Computed values

rhombohedral Sb (space group R-3m), (11-20) surface, 6.6 Å film / GGA-PBE / mean distance to the nearest neighbour: 2.806 Å / distance between the film's outermost nuclei: 4.105 Å / shortest distance between two atoms: 2.700 Å
layered perovskite KLaTiO4, (100) surface, film thickness 7.6 Å / GGA-PBEsol / mean distance to the nearest neighbour: 2.089 Å / distance between the film's outermost nuclei: 6.057 Å / shortest distance between two atoms: 1.718 Å
Hf2ZrS2Se4 (space group Cm), 2D form, layer count 2 / r2SCAN+D3(BJ) / mean distance to the nearest neighbour: 2.599 Å / height between the outermost atoms: 9.301 Å / mean spacing of the layers: 6.136 Å
B2 MgAu, (110) surface, film thickness 18.7 Å / GGA-PBE / mean distance to the nearest neighbour: 2.839 Å / distance between the film's outermost nuclei: 16.36 Å / shortest distance between two atoms: 2.788 Å
TiNbAl4 (space group Amm2), (010) surface, film thickness 5.9 Å / GGA-PBE / mean distance to the nearest neighbour: 2.726 Å / distance between the film's outermost nuclei: 4.068 Å / shortest distance between two atoms: 2.656 Å
PdTe2 (space group P-3m1), (10-10) surface, 10.6 Å film / GGA-PBE / mean distance to the nearest neighbour: 2.676 Å / distance between the film's outermost nuclei: 9.276 Å / shortest distance between two atoms: 2.673 Å
GaBN2 (space group R3m), (11-20) surface, film thickness 5.8 Å / GGA-PBEsol / mean distance to the nearest neighbour: 1.560 Å / distance between the film's outermost nuclei: 4.872 Å / shortest distance between two atoms: 1.447 Å
Ta, thin (001)-oriented layer, ~10 Å thick, outermost Ta replaced by Au / GGA-PBE / mean distance to the nearest neighbour: 2.848 Å / height between the outermost atoms: 8.104 Å / distance from a replaced site to the nearest atom of the rest of the film: 2.842 Å